First-principles data

Task: estimate the r²SCAN+rVV10 result for Y/Ta co-doped tetragonal ZrO2 (P42/nmc) with 3.12% Y and 3.12% Ta on the cation sites (zero stress, one Zr30YTaO64 special quasirandom structure (SQS)) (remark: this method missed its lab check).
Answer: relative energy with respect to the ferroelectric Pca2_1 phase 24.0 meV per formula unit

Q: What does DFT (PBEsol) give for tetragonal HfO2 in P42/nmc with Zr on 75% of cation sites, dopants filling adjacent cation planes in sequence, normal to c of the polar phase (Zr24Hf8O64 supercell, zero stress) (remark: the same calculation in r2SCAN+rVV10 missed its lab check)?
A: The relative energy with respect to the ferroelectric Pca2_1 phase is 38.5 meV per formula unit.

Q: What does DFT (LDA) give for In/Nb co-doped orthorhombic Pbcn HfO2 with 12.5% In and 12.5% Nb on the cation sites (zero stress, one Hf24In4Nb4O64 special quasirandom structure (SQS)) (remark: not checked against measurements)?
A: The relative energy with respect to the ferroelectric Pca2_1 phase is 82.3 meV per formula unit.

Task: estimate the DFT (r2SCAN) result for (Gd, Ta):ZrO2, antipolar orthorhombic Pbca, Gd/(all cations) = 6.25%, Ta/(all cations) = 6.25% (zero stress, one Zr28Gd2Ta2O64 special quasirandom structure (SQS)) (remark: not checked against measurements).
Answer: relative energy with respect to the ferroelectric Pca2_1 phase -10.4 meV per formula unit

Q: What does DFT (LDA) give for t-HfO2:Mn (P42/nmc) with 3.12% Mn on the cation sublattice and 1.56% charge-compensating V_O on the O sublattice (zero stress, one Hf31MnO63 special quasirandom structure (SQS)) (remark: the same calculation in r2SCAN+rVV10 missed its lab check)?
A: The relative energy with respect to the ferroelectric Pca2_1 phase is 52.0 meV per formula unit.

Q: What does DFT (PBEsol) give for P21/c-phase ZrO2 with 6.25% of cation sites Gd, 3.12% of cation sites Si and 1.56% of O sites vacant to compensate charge (zero stress, one Zr29Gd2SiO63 special quasirandom structure (SQS)) (remark: not checked against measurements)?
A: The relative energy with respect to the ferroelectric Pca2_1 phase is -36.7 meV per formula unit.

Task: estimate the r²SCAN+rVV10 result for monoclinic P21/c Hf0.5Zr0.5O2 with 3.12% Ge substitution on the cation sublattice and 1.56% uncompensated vacancies on the O sublattice (zero stress, one Zr16Hf15GeO63 special quasirandom structure (SQS)) (remark: not checked against measurements).
Answer: relative energy with respect to the ferroelectric Pca2_1 phase -26.3 meV per formula unit

Q: What does DFT (PBEsol) give for non-polar orthorhombic (Pbcn) HfO2 with Ce on 12.5% of the cation sites, with the dopants filling adjacent cation planes in turn, normal to the polar phase's b axis (Hf28Ce4O64 supercell, zero stress) (remark: not checked against measurements)?
A: The relative energy with respect to the ferroelectric Pca2_1 phase is 55.0 meV per formula unit.

Task: estimate the r²SCAN+rVV10 result for monoclinic (P21/c) Hf0.5Zr0.5O2 with La on 18.8% of the cation sites and compensating vacancies on 4.69% of the O sites (stress-free, one quasi-random Hf13Zr13La6O61 cell) (remark: not checked against measurements; the polar phase is strongly distorted).
Answer: relative energy with respect to the ferroelectric Pca2_1 phase 29.2 meV per formula unit

Q: What does r²SCAN+rVV10 give for monoclinic (P21/c) Hf0.5Zr0.5O2 with La on 3.12% of the cation sites and Ta on 3.12% of the cation sites (stress-free, one quasi-random Hf15Zr15LaTaO64 cell) (remark: not checked against measurements)?
A: The relative energy with respect to the ferroelectric Pca2_1 phase is -29.8 meV per formula unit.

Q: What does DFT (LDA) give for Gd/Nb co-doped orthorhombic Pbcn HfO2 with 3.12% Gd and 3.12% Nb on the cation sites (zero stress, one Hf30GdNbO64 special quasirandom structure (SQS)) (remark: not checked against measurements)?
A: The relative energy with respect to the ferroelectric Pca2_1 phase is 119.8 meV per formula unit.

Q: What does DFT (r2SCAN) give for antipolar Pbca-HfO2 with 18.8% of the host cations replaced by neodymium and 4.69% of the oxygen sites left vacant to compensate (zero stress, one Hf26Nd6O61 special quasirandom structure (SQS)) (remark: not checked against measurements; the polar phase is strongly distorted; the antipolar phase is strongly distorted)?
A: The relative energy with respect to the ferroelectric Pca2_1 phase is 2.1 meV per formula unit.

Q: What does DFT (LDA) give for tetragonal (P42/nmc) Hf0.5Zr0.5O2 with S on 3.12% of the anion sites (stress-free, one quasi-random Hf16Zr16O62S2 cell) (remark: the same calculation in r2SCAN+rVV10 missed its lab check; the tetragonal cell is distorted, and is tetragonal only on average)?
A: The relative energy with respect to the ferroelectric Pca2_1 phase is 46.9 meV per formula unit.

Q: What does HSE06 on r²SCAN+rVV10 geometries give for tetragonal (P42/nmc) Hf0.5Zr0.5O2 with Ce on 18.8% of the cation sites (stress-free, one quasi-random Hf13Zr13Ce6O64 cell) (remark: the same calculation in r2SCAN+rVV10 missed its lab check; the tetragonal cell is distorted, and is tetragonal only on average)?
A: The relative energy with respect to the ferroelectric Pca2_1 phase is 14.0 meV per formula unit.

Task: estimate the r²SCAN+rVV10 result for non-polar orthorhombic (Pbcn) HfO2 with Ce on 6.25% of the cation sites, with the dopants filling adjacent cation planes in turn, normal to the polar phase's b axis (stress-free, Hf30Ce2O64 cell) (remark: not checked against measurements).
Answer: relative energy with respect to the ferroelectric Pca2_1 phase 65.9 meV per formula unit

Q: What does DFT (PBEsol) give for antipolar Pbca-HfO2 with 12.5% of the host cations replaced by aluminum and 3.12% of the oxygen sites left vacant to compensate (zero stress, one Hf28Al4O62 special quasirandom structure (SQS)) (remark: not checked against measurements; a more distorted form of the stress-free polar phase is lower)?
A: The relative energy with respect to the ferroelectric Pca2_1 phase is -2.7 meV per formula unit.

Q: What does DFT (LDA) give for monoclinic (P21/c) HfO2 with Zr on 25% of cation sites, the dopants filling adjacent cation planes in turn, normal to the polar phase's b axis (Hf24Zr8O64 supercell, zero stress) (remark: not checked against measurements)?
A: The relative energy with respect to the ferroelectric Pca2_1 phase is -46.7 meV per formula unit.

Q: What does DFT (r2SCAN) give for monoclinic ZrO2 (P21/c) alloyed with In and Nb at 6.25% and 6.25% of the metal sites, respectively (zero stress, one Zr28In2Nb2O64 special quasirandom structure (SQS)) (remark: not checked against measurements)?
A: The relative energy with respect to the ferroelectric Pca2_1 phase is -42.7 meV per formula unit.

Task: estimate the DFT (LDA) result for a monoclinic (P21/c) ZrO2 supercell with 6.25 Y atoms per 100 cation sites and 1.56 compensating vacancies per 100 O sites, with the dopants filling consecutive cation planes stacked along [001] of the polar phase (Zr30Y2O63 supercell, zero stress) (remark: not checked against measurements).
Answer: relative energy with respect to the ferroelectric Pca2_1 phase -29.6 meV per formula unit

Task: estimate the HSE06 on r²SCAN+rVV10 geometries result for Pbcn HfO2 with Si on 6.25% of cation sites and uncompensated O vacancies on 1.56% of O sites (zero stress, one Hf30Si2O63 special quasirandom structure (SQS)) (remark: not checked against measurements).
Answer: relative energy with respect to the ferroelectric Pca2_1 phase 5.7 meV per formula unit

Task: estimate the HSE06 on r²SCAN+rVV10 geometries result for Hf0.5Zr0.5O2 with the monoclinic P21/c structure, Sc acceptors on 18.8% of the cation sublattice, O-site vacancies (4.69%) providing charge compensation (zero stress, one Hf13Zr13Sc6O61 special quasirandom structure (SQS)) (remark: not checked against measurements; the polar phase is strongly distorted; a more distorted form of the stress-free polar phase is lower).
Answer: relative energy with respect to the ferroelectric Pca2_1 phase -62.5 meV per formula unit

Task: estimate the HSE06 on r²SCAN+rVV10 geometries result for (Ga, Nb):ZrO2, antipolar orthorhombic Pbca, Ga/(all cations) = 3.12%, Nb/(all cations) = 3.12% (zero stress, one Zr30GaNbO64 special quasirandom structure (SQS)) (remark: not checked against measurements).
Answer: relative energy with respect to the ferroelectric Pca2_1 phase -0.1 meV per formula unit

Q: What does HSE06 on r²SCAN+rVV10 geometries give for P21/c HfO2 co-doped with 3.12% V on the cation sublattice and 1.56% N on the anion sublattice (zero stress, one Hf31VO63N special quasirandom structure (SQS)) (remark: not checked against measurements)?
A: The relative energy with respect to the ferroelectric Pca2_1 phase is -69.5 meV per formula unit.

Q: What does DFT (PBEsol) give for monoclinic ZrO2 (P21/c) alloyed with Al and V at 9.38% and 9.38% of the metal sites, respectively (zero stress, one Zr26Al3V3O64 special quasirandom structure (SQS)) (remark: not checked against measurements; the polar phase is strongly distorted)?
A: The relative energy with respect to the ferroelectric Pca2_1 phase is -51.2 meV per formula unit.

Q: What does HSE06 on r²SCAN+rVV10 geometries give for monoclinic HfO2 (P21/c) alloyed with In and Ta at 3.12% and 3.12% of the metal sites, respectively (zero stress, one Hf30InTaO64 special quasirandom structure (SQS)) (remark: not checked against measurements)?
A: The relative energy with respect to the ferroelectric Pca2_1 phase is -66.3 meV per formula unit.

Task: estimate the DFT (PBEsol) result for P21/c-phase Hf0.5Zr0.5O2 with 3.12% of cation sites La, 3.12% of cation sites Sc and 1.56% of O sites vacant to compensate charge (zero stress, one Hf15Zr15LaScO63 special quasirandom structure (SQS)) (remark: not checked against measurements).
Answer: relative energy with respect to the ferroelectric Pca2_1 phase -41.4 meV per formula unit

Task: estimate the DFT (r2SCAN) result for co-substituted antipolar Pbca-Hf0.5Zr0.5O2 with V at a cation fraction of 6.25% and N at an anion fraction of 3.12% (zero stress, one Hf15Zr15V2O62N2 special quasirandom structure (SQS)) (remark: not checked against measurements).
Answer: relative energy with respect to the ferroelectric Pca2_1 phase -0.4 meV per formula unit

Q: What does DFT (LDA) give for t-Hf0.5Zr0.5O2:Ni (P42/nmc) with 9.38% Ni on the cation sublattice and 4.69% charge-compensating V_O on the O sublattice (zero stress, one Zr15Hf14Ni3O61 special quasirandom structure (SQS)) (remark: the same calculation in r2SCAN+rVV10 missed its lab check; the tetragonal cell is distorted, and is tetragonal only on average)?
A: The relative energy with respect to the ferroelectric Pca2_1 phase is -30.4 meV per formula unit.

Task: estimate the DFT (LDA) result for antipolar Pbca-HfO2 with 6.25% of the host cations replaced by carbon (zero stress, one Hf30C2O64 special quasirandom structure (SQS)) (remark: not checked against measurements).
Answer: relative energy with respect to the ferroelectric Pca2_1 phase -8.7 meV per formula unit

Q: What does r²SCAN+rVV10 give for antipolar orthorhombic (Pbca) ZrO2 with La on 12.5% of the cation sites, Ce on 6.25% of the cation sites and compensating vacancies on 3.12% of the O sites (stress-free, one quasi-random Zr26La4Ce2O62 cell) (remark: not checked against measurements; the polar phase is strongly distorted; the antipolar phase is strongly distorted)?
A: The relative energy with respect to the ferroelectric Pca2_1 phase is 5.5 meV per formula unit.

Task: estimate the DFT (LDA) result for oxygen-deficient monoclinic HfO2 (P21/c) with Al at a cation fraction of 6.25%, compensating vacancies at 1.56% of the oxygen positions and plane-by-plane dopant filling of contiguous cation planes normal to the polar cell's b axis (Hf30Al2O63 supercell, zero stress) (remark: not checked against measurements).
Answer: relative energy with respect to the ferroelectric Pca2_1 phase -48.1 meV per formula unit

Q: What does DFT (PBEsol) give for antipolar orthorhombic (Pbca) HfO2 with Er on 18.8% of the cation sites and compensating vacancies on 4.69% of the O sites (stress-free, one quasi-random Hf26Er6O61 cell) (remark: not checked against measurements; the polar phase is strongly distorted; a more distorted form of the stress-free antipolar phase is lower)?
A: The relative energy with respect to the ferroelectric Pca2_1 phase is 1.4 meV per formula unit.